zinc-blende Si<sub>0.5</sub>Ge<sub>0.5</sub> | HSE06@PBE | theoretical electronic band gap 1.09 eV [lab value: Si0.5Ge0.5 (alloy, amorphous): optical gap 1.43 eV (film, hydrogenated a-Si,Ge:H, about 50 at.% Ge, magnetron sputtered, Tauc plot)]
ordered InP<sub>0.6</sub>Sb<sub>0.4</sub> (R3m, rhombohedral) | PBE0 | theoretical lowest direct bandgap 0.384 eV
ordered GaTe<sub>0.25</sub>Se<sub>0.5</sub>S<sub>0.25</sub> (P2/m, monoclinic) | HSE06@PBE | theoretical lowest direct bandgap 1.455 eV
(10-10)-oriented wurtzite boron monophosphide surface, 5.5-Å-thick slab | PBEsol | ionization potential (IP) 5.42 eV
ZrSnSe4 (P2/m), sheet, 2 layers | PBE+D3(BJ) | ⟨d<sub>NN</sub>⟩ 2.690 Å | vertical distance between the top and bottom atoms 9.311 Å | average interlayer spacing 6.099 Å
(11-20)-oriented ordered In<sub>0.5</sub>Ga<sub>0.5</sub>Sb surface (P3m1, trigonal), 8.9-Å-thick slab | HSEsol | EA 3.74 eV
(010)-oriented beta-gallium sesquiselenide surface, 6.0-Å-thick slab | HSE06@PBE | theoretical electronic band gap 2.34 eV [lab value: bulk Ga2Se3 (β, Cc): band gap 1.98 eV (300 K, electrical)]
(110)-oriented zinc-blende gallium(III) antimonide surface (F-43m, cubic), 13.2-Å-thick slab | rSCAN | theoretical electronic band gap 0.59 eV [lab value: bulk GaSb (sphalerite, F-43m): band gap 0.72 eV (at Γ)]